Calculated properties

| formula | case | method | remark | initial-state O 1s core-level binding energy shift relative to the O average in the defect-free film [eV] | initial-state contribution to the O 1s binding energy shift, referenced to the same atom with no defect present [eV] |
|---|---|---|---|---|---|
| non-crystalline In-Ga oxide of metal composition In:Ga = 1:5 | O atom (bonded to 1 In and 2 Ga; 3.49 Å from the defect) at an O vacancy holding one H (charge -1; as H on metal; the missing O was bonded to 1 In and 2 Ga; nearest metals Ga at 1.6 Å, In at 1.7 Å, Ga at 2.2 Å, Ga at 3.3 Å and In at 3.4 Å) | r2SCAN meta-GGA | not checked against measurements; a learned potential made the glass; metals trap two of the electrons, and in HSE06 such forms are almost never as stable as charge +1; includes a lasting rearrangement of the glass; without the cell's charged background, about 0.2 eV higher per unit of positive charge; with the core hole its sign may differ | -0.53 | -0.25 |
| amorphous multicomponent oxide with In, Ga and Zn cations in a mole ratio of 2:3:1 | O atom (bonded to 1 In, 1 Ga and 2 Zn; 3.05 Å from the defect) at interstitial H (charge -1; as H on metal; nearest metals Ga at 1.6 Å, In at 1.9 Å, Ga at 2.9 Å, In at 3.3 Å and Ga at 3.4 Å) | r2SCAN meta-GGA | not checked against measurements; a learned potential made the glass; usually not the lowest form at this charge; includes a lasting rearrangement of the glass; without the cell's charged background, about 0.2 eV higher per unit of positive charge; with the core hole its sign may differ | 0.82 | 0.30 |